Computed values

compound; symmetry; case; theory; remark; solute-vacancy binding energy (positive if they attract) [eV]
AuAl2; Fm-3m, no. 225; cadmium diffusing by the vacancy mechanism, occupying the Al lattice site, associated with a missing Al atom; RPBE on r²SCAN geometries; not checked against measurements; 0.08
ZrSi2; Cmcm; Sc migration by the vacancy mechanism, on Zr's site, paired with a vacancy of Zr, axes c < a < b; r2SCAN; not checked against measurements; -0.06
Pd2Si; P-62m, no. 189; gold diffusing by the vacancy mechanism, occupying the Pd lattice site, associated with a missing Pd atom; r2SCAN; not checked against measurements; 0.05
NbN; P-6m2, no. 187; silver diffusing by the vacancy mechanism, occupying the Nb lattice site, associated with a missing Nb atom; r2SCAN; not checked against measurements; 0.50
RhSi; Pnma; Mo migration by the vacancy mechanism, on Rh's site, paired with a vacancy of Rh, axes b < a < c; r2SCAN; not checked against measurements; 0.25
ZrB2; P6/mmm, no. 191; magnesium diffusing by the vacancy mechanism, occupying the Zr lattice site, associated with a missing Zr atom; PBEsol on r²SCAN geometries; "not checked against measurements; may not be converged with the cell's size"; -0.30
HfN; Fm-3m; Os migration by the vacancy mechanism, on Hf's site, paired with a vacancy of Hf; optB86b-vdW on r²SCAN geometries; not checked against measurements; 0.30
IrAl; Pm-3m, no. 221; tantalum diffusing by the vacancy mechanism, occupying the Ir lattice site, associated with a missing Ir atom; optB86b-vdW on r²SCAN geometries; not checked against measurements; 0.00
Mo2C; Pbcn, no. 60; platinum diffusing by the vacancy mechanism, on the Mo site, paired with a V_Mo, axes a < c < b; PBEsol on r²SCAN geometries; not checked against measurements; 0.49
ZrC; Fm-3m, no. 225; antimony diffusing by the vacancy mechanism, occupying the C lattice site, associated with a missing C atom; RPBE on r²SCAN geometries; not checked against measurements; 0.21
NbB2; P6/mmm, no. 191; molybdenum diffusing by the vacancy mechanism, occupying the Nb lattice site, associated with a missing Nb atom; r2SCAN; "not checked against measurements; the ideal crystal is unstable in this method"; 0.06
OsAl; Pm-3m, no. 221; antimony diffusing by the vacancy mechanism, occupying the Al lattice site, associated with a missing Al atom; PBEsol on r²SCAN geometries; "not checked against measurements; in the lowest pair an atom of Os has filled the Al vacancy and left its own site empty"; 0.42
HfB2; P6/mmm, no. 191; iridium diffusing by the vacancy mechanism, occupying the Hf lattice site, associated with a missing Hf atom; optB86b-vdW on r²SCAN geometries; "not checked against measurements; may not be converged with the cell's size"; 0.66
TaN; P-6m2, no. 187; indium diffusing by the vacancy mechanism, occupying the N lattice site, associated with a missing N atom; optB86b-vdW on r²SCAN geometries; "not checked against measurements; may not be converged with the cell's size; a structure wasn't relaxed in its final electronic state"; 0.90
TaB2; P6/mmm; Zn migration by the vacancy mechanism, on Ta's site, paired with a vacancy of Ta; r2SCAN; "not checked against measurements; the ideal crystal is unstable in this method"; 0.10
Ru2Al3; I4/mmm, no. 139; zirconium diffusing by the vacancy mechanism, starting from an Zr_Ru–V_Ru pair, whose minimum-energy arrangement puts Zr on the Al sublattice; r2SCAN; "not checked against measurements; the host rearranges differently round the pair and the lone vacancy"; 0.25
NiSi2; Fm-3m; Mo migration by the vacancy mechanism, on Ni's site, paired with a vacancy of Ni; r2SCAN; not checked against measurements; 0.18
NbC; Fm-3m, no. 225; gallium diffusing by the vacancy mechanism, occupying the C lattice site, associated with a missing C atom; RPBE on r²SCAN geometries; "not checked against measurements; the ideal crystal is unstable in this method"; -0.02
NbSi2; P6222, no. 180; gallium diffusing by the vacancy mechanism, occupying the Si lattice site, associated with a missing Si atom; optB86b-vdW on r²SCAN geometries; not checked against measurements; 0.03
TiTaN2; I41/amd, no. 141; zinc diffusing by the vacancy mechanism, ordered-alloy cell, substitutional defect at N as a complex with a N monovacancy; r2SCAN; not checked against measurements; 0.32
TiSi2; Cmcm, no. 63; manganese diffusing by the vacancy mechanism, on the Ti site, paired with a V_Ti, axes a < c < b; RPBE on r²SCAN geometries; not checked against measurements; 0.04
MoC; P-6m2, no. 187; beryllium diffusing by the vacancy mechanism, occupying the Mo lattice site, associated with a missing Mo atom; RPBE on r²SCAN geometries; not checked against measurements; 0.40